compound & system & functional & remark & result \\
\hline
pristine (-111) facet of m-HfO2 & C atom (bonded to 3 H and N; one of 4 alike) of intact adsorbed SiMe2(NMe2)2, surface concentration Γ = 0.76 nm⁻² & HSE06 ΔSCF on r2SCAN+rVV10 geometries & not checked against measurements; at best metastable, as a reacted form is lower & core-level C 1s binding-energy shift (relative to C bonded to 3 H and N in gaseous SiMe2(NMe2)2) 0.04 eV \\
Cl-terminated α-cristobalite SiO2(101) (4.9 Cl/nm²) & C atom (in C2H6Ga; bonded to 3 H and Ga; one of 2 alike) of reacted GaMe3 (split into C2H6ClGa (with Cl from the slab, with no bond to the surface) and CH3 (on Si)), surface concentration Γ = 0.61 nm⁻² & HSE06 ΔSCF on r2SCAN+rVV10 geometries & not checked against measurements; other products may be lower & core-level C 1s binding-energy shift (relative to C bonded to 3 H and Ga in gaseous GaMe3) -0.04 eV \\